Calculated properties

- Pd4Si, (101)-oriented film, thickness ~9 Å, Ag replacing the outermost Pd atoms: vdW-DF2 workfunction 4.83 eV
- tetragonal AgIn4Rh5(110) (#123), slab thickness = 9.0 Å: HSE06 workfunction 4.49 eV
- orthorhombic ordered PbS0.6Se0.2Te0.2(100) (#44), slab thickness = 6.4 Å: LDA (remark: doubtful) workfunction 4.58 eV
- monoclinic AgCaSr(110) (#12), slab thickness = 12.1 Å: HSE06 workfunction 2.52 eV